compound & case & functional & remark & activation enthalpy at 298 K (from separated reactants, singlet path) [kJ/mol] \\
\hline
the gas-phase reaction Si(CH3)3(NHSi(CH3)3) + Si(NH2)(OSiH3)3 → Si(CH3)3(NHSi(OSiH3)3) + Si(CH3)3(NH2) & second reactant: a molecular model of an amino group on oxide; surface modeled: silicon oxynitride & PBE0-D3(BJ)//ωB97X-D3(BJ) & not checked against measurements & 120.1 \\
addition MoO₂I₂(g) + HI(g) → MoO(OH)I₃(g) & - & PBE0-D3(BJ)//ωB97X-D3(BJ) & not checked against measurements; part of the path wasn't followed, so the barrier may be higher & 40.6 \\